## monoclinic scandium indium telluride ScInTe2 (No. 8)
r2SCAN+SOC results
average volume per atom: 31.1 A^3/atom

## Li2CdGeSe2Te2 (C2)
SevenNet-0 (machine-learned potential) results
average volume per atom: 28.3 A^3/atom

## SrLaPd2Sb2 (P-3m1)
vdW-DF results
average volume per atom: 28.0 A^3/atom

## tetragonal RuCs2ClBr5 (No. 107)
OFR2 results
average volume per atom: 31.8 A^3/atom